DFT results

Within r2SCAN+rVV10, a shorted MFM stack of IrAl(110)/o-HfO2(001) (Pca21)/IrAl(110) (abrupt single-domain model, 8 cation planes across the film, CsCl-type IrAl lattice-matched to the film by strain, polarization (cubic fluorite reference) pointing toward higher plane numbers) (remark: not checked against measurements) is found to have an out-of-plane polar cation-anion offset in cation plane 2 of 0.28 Å, an out-of-plane polar cation-anion offset in cation plane 3 of 0.29 Å, an out-of-plane polar cation-anion offset in cation plane 4 of 0.30 Å, an out-of-plane polar cation-anion offset in cation plane 5 of 0.30 Å, an out-of-plane polar cation-anion offset in cation plane 6 of 0.31 Å and an out-of-plane polar cation-anion offset in cation plane 7 of 0.32 Å.
the aqueous reaction SiH(OH)(CH3)(SiH3) + H2O → Si(OH)2(CH3)(SiH3) + H2 (undissociated molecules at 1 mol/L in pure water, no explicit solvent) was studied in LC-ωPBE-D3(BJ)/SMD//B3LYP-D4 (remark: checked against only a few measurements), where its Gibbs energy of reaction at 25 °C equals -79.8 kJ/mol.
Within r2SCAN with semicore states, a Zn atom (bonded to 4 O at 1.98 to 2.07 Å) in amorphous In-Ga-Zn oxide (In:Ga:Zn = 1:3:2) (defect-free, quenched sample 3) (remark: such values missed their lab check; a learned potential made the glass) is found to have a quadrupole coupling C_Q of ⁶⁷Zn of 14.0 MHz.
Within r2SCAN+rVV10, the Ruddlesden-Popper phase Sr3Ti2O7 ((001) film at +3% biaxial strain, space group Cmc21, the ideal Ruddlesden-Popper cell's axes a ≤ b) (remark: not checked against measurements) is found to have a mean polar displacement of Ti along a of 0.110 Å, a mean polar displacement of Ti along b of 0.110 Å and a mean polar displacement of Ti along c of 0.000 Å.
Within r2SCAN+rVV10, the reaction [C6H4N3]* + RuO4 → [C6H4N3]O2RuO2* at a full inhibitor layer of benzotriazole (bound by benzotriazole + OH* → C6H4N3* + H2O; 2.1 per nm²), less one molecule per cell, on amorphous SiO2 with 4.1 OH per nm² (1.45 nm² cell) (remark: an unconfirmed saddle; one patch of a glass that a learned potential made; the reference layer relaxed to a lower form; the slab has a lower form) is found to have a reacting C-O distance at the transition state (shorter of two) of 1.95 Å and a reacting C-O distance at the transition state (longer of two) of 2.02 Å.
H interstitial in low-density amorphous InGaZnO4 (5.53 g/cm³) (sample #6, 168 atoms) was studied in DD-PBE0 + transition-state theory with r2SCAN prefactors (remark: a learned potential made the glass; the activation energy is too high, to judge by measurements), where its activation energy of the defect's diffusivity (charge +1, 100 to 400 °C) equals 1.26 eV and its log10 of the diffusivity's Arrhenius prefactor in cm²/s (charge +1, 100 to 400 °C) equals -2.9.
Within r2SCAN ΔSCF on HSE06 geometries, a Hf atom (bonded to 5 O at 1.99 to 2.25 Å; 2.0 Å from the defect's centre; 2.7 Å into the amorphous HfO2 from the interface) at an O vacancy (charge 0; 4.2 Å into the amorphous HfO2 from the interface) in a stack of Si(001)–HfO2 interface (remark: atoms' shifts narrowly missed their lab check; one small model of the interface; the frozen core made Hf's shifts 21% too large in test molecules) is found to have a core-level Hf 4f binding-energy shift (relative to the same atom without the defect) of -0.67 eV.
A magnesium substitutional in diamond cubic Si (defects of charge -2 at 1 × 10²⁰ cm⁻³, no scattering by free electrons or holes) was studied in PBEsol (partly with r2SCAN force constants) + T-matrix and Boltzmann transport (remark: the same calculation in r2SCAN missed its lab check on dopants that give free carriers), where its mean phonon-defect scattering rate from the mass change alone (1 THz) equals 0.00059 ns⁻¹, its mean phonon-defect scattering rate from the mass change alone (1.5 THz) equals 0.0032 ns⁻¹, its mean phonon-defect scattering rate from the mass change alone (2 THz) equals 0.011 ns⁻¹, its mean phonon-defect scattering rate from the mass change alone (3 THz) equals 0.14 ns⁻¹, its mean phonon-defect scattering rate from the mass change alone (4 THz) equals 0.79 ns⁻¹ and its mean phonon-defect scattering rate from the mass change alone (6 THz) equals 1.2 ns⁻¹.
the gas-phase dissociation YCl3(NCMe) → YCl3 + MeCN (NCMe: acetonitrile) was studied in PBE0-D3(BJ)//ωB97X-D3(BJ) (remark: not checked against measurements), where its bond dissociation energy at 0 K equals 1.34 eV.
wurtzite Zn0.67Mg0.33O alloyed with Ca at 8.33% of the cation sites (zero pressure, one Zn28Mg16Ca4O48 SQS) was studied in r2SCAN+rVV10 (remark: not checked against measurements), where its longitudinal sound speed along c at open circuit equals 6.64 km/s.
Within r2SCAN+rVV10//rev-vdW-DF2, SiF4 adsorbed on the Mo(110) surface (remark: the same calculation in rev-vdW-DF2 missed its lab check) is found to have an adsorption energy (negative if bound) of -0.32 eV and a formation energy (against HF(g), SiH4(g) and H2(g)) of -5.86 eV.
Within r2SCAN+rVV10, an isolated Re atom on unsupported graphene with a 21.8° tilt GB made up of five- and seven-membered rings (remark: not checked against measurements; assumes that the spin changes freely) is found to have a barrier to pass through the sheet from where it lands of 2.99 eV.
wurtzite Zn0.67Mg0.33O with 4.17% uncompensated vacancies on the oxygen sublattice (zero pressure, one Zn32Mg16O46 SQS) was studied in hybrid DFT (HSE06) (remark: this method missed its lab check), where its theoretical band gap (counting any defect levels) equals 2.9 eV.
the reaction SiH3OC(CH3)(CHC(CH3)(O))* → SiH2OC(CH3)(CHC(CH3)(O))* + H* on Si-terminated NiSi2(111) was studied in optB88-vdW//rev-vdW-DF2 (remark: the same calculation in rev-vdW-DF2 missed its lab check; a lower, chelated state may have been missed), where its activation barrier from the adsorbed reactant equals 0.82 eV.
Within rev-vdW-DF2, Ru(CO)4 adsorbed on Ru(0001) precovered with 9.8 H per nm² (1.02 nm² cell) (remark: it may split as it lands) is found to have a net Bader charge on the adsorbate of -0.50 e, a work function change on adsorption of 0.35 eV and a highest harmonic wavenumber of the adsorbate of 2028 cm-1.
Within rev-vdW-DF2, the reaction SiH4* → SiH3* + H* on Si-terminated C54-TiSi2(111) precovered with 3.7 N(CH3)2 per nm² (1.36 nm² cell) (remark: this method missed its lab check on clean surfaces' barriers; an adsorbed state may be short-lived; it may split as it lands; the barrier may be far too high, as the top wasn't joined to the reactant; no saddle, as the path falls straight to the products) is found to have an energy of the proposed path's top above the adsorbed reactant of 0.49 eV.
Zr(SH)4 → Zr(SH)3 + SH (gas phase) was studied in PBE0-D3(BJ)//ωB97X-D3(BJ) (remark: not checked against measurements), where its bond dissociation energy at 0 K equals 3.80 eV.
a single N-for-O substitution in an amorphous oxide with cation composition In:Ga:Zn = 2:1:1 (site: O, original bond lengths: O–Zn 1.92 and 2.02 Å, O–In 2.09 and 2.15 Å) was studied in DFT (r2SCAN) (remark: a learned potential made the glass; not checked against measurements, and a related check on crystals missed; a single hole may be bound too weakly; one site in one model), where its transition level below conduction band (+1/0) equals 0.72 eV, its transition level below conduction band (0/-1) equals 0.63 eV, its transition level above valence band (+1/0) equals 0.46 eV and its transition level above valence band (0/-1) equals 0.55 eV.
Within DFT (r2SCAN), Mg at the Σ13 (510)[001] symmetric tilt grain boundary in fcc Cu (substituting for Cu 1.9 Å from the boundary plane, one solute atom per 0.98 nm²) (remark: this method missed its lab check) is found to have a segregation energy from a substitutional site in bulk Cu (negative if bound) of -0.20 eV.
Within r2SCAN+rVV10, the reaction MgCl2* + CO(g) → MgCl2(CO)* at a top Mg atom (originally bonded to 5 O) on adsorbate-free MgO(100) (1.41 nm² supercell) (remark: not checked against measurements; a state may be metastable) is found to have a reaction energy of the ligand's uptake of 0.13 eV.
Within PBE0-D3(BJ)//ωB97X-D3(BJ), the gas-phase ion-pair formation e⁻ + GaMe2(O2CH) → GaMe2⁺ + O2CH⁻ + e⁻ (remark: not checked against measurements) is found to have a thermochemical threshold energy at 0 K of 7.45 eV.
RuI(CO)4⁺ → RuI(CO)3⁺ + CO (gas phase) was studied in ωB97M-V//ωB97X-D3(BJ) (remark: not checked against measurements), where its dissociation energy at 0 K equals 1.48 eV.
O vacancy in the vicinity of the a-InGaZnO4/a-Al2O3 interface (d_int = 6.6 Å (in a-InGaZnO4, from interface #2)) was studied in TASK (remark: one site in one model; shallow levels aren't counted; includes a wider rearrangement of the stack; a lower structure may be missing), where its stable charge with the Fermi level at the VBM of amorphous InGaZnO4 equals 2 e and its stable charge with the Fermi level at the CBM of amorphous InGaZnO4 equals 0.00 e.
SiH(NMe2)3 adsorbed on fluorinated α-Al2O3(0001), with 15.3 bridging F per nm² (molecular adsorbate, areal density 0.73 nm⁻²) was studied in r2SCAN+rVV10 (remark: not checked against measurements), where its adsorption energy (negative if bound) equals -0.49 eV.